Computed values

## AuBa2CaCu2O7 (Pmmm, No. 47)
r²SCAN+rVV10 results
magnetic moment per atom: 0.00 Bohr magnetons per atom

## MgZn(SeCN)4 (R3)
DFT-r2SCAN results
magnetic moment per atom: 0.00 Bohr magnetons per atom

## Br17Li10Sc3Te (P1, No. 1)
DFT-r2SCAN results
magnetic moment per atom: 0.00 Bohr magnetons per atom

## As2B3O12P (C2, No. 5)
DFT-r2SCAN results
magnetic moment per atom: 0.00 Bohr magnetons per atom

## Hg2In2Li (I4/mmm, No. 139)
r²SCAN+rVV10 results
magnetic moment per atom: 0.00 Bohr magnetons per atom

## Li2Mg2S3 (Imm2, No. 44)
DFT-r2SCAN results
magnetic moment per atom: 0.00 Bohr magnetons per atom

## BaGa2I4 (I4/mmm, No. 139)
r²SCAN+rVV10 results
magnetic moment per atom: 0.00 Bohr magnetons per atom

## Y3Si2 (P4/mbm)
DFT-PBE results
magnetic moment per atom: 0.00 Bohr magnetons per atom

## As2Dy2Ni (R-3m, No. 166)
DFT-r2SCAN results
remark: 4f moments left out
magnetic moment per atom: 0.00 Bohr magnetons per atom

## GaNb4ScSi3 (Pc, No. 7)
DFT-r2SCAN results
magnetic moment per atom: 0.00 Bohr magnetons per atom

## Al6Rh4Y (P-6m2, No. 187)
DFT-r2SCAN results
magnetic moment per atom: 0.00 Bohr magnetons per atom

## Hg2In2Ni (Pn-3m, No. 224)
DFT-r2SCAN results
magnetic moment per atom: 0.00 Bohr magnetons per atom

## Sc4RuCu (I422)
DFT-PBE results
magnetic moment per atom: 0.00 Bohr magnetons per atom

## Ba4PtHg3 (Im-3m)
DFT-PBEsol results
magnetic moment per atom: 0.00 Bohr magnetons per atom

## Sc2NH (R-3m)
DFT-r2SCAN results
remark: the magnetic order is undecided
magnetic moment per atom: 0.12 Bohr magnetons per atom

## Ba2CeLi2O5 (C2/m, No. 12)
DFT-r2SCAN results
magnetic moment per atom: 0.00 Bohr magnetons per atom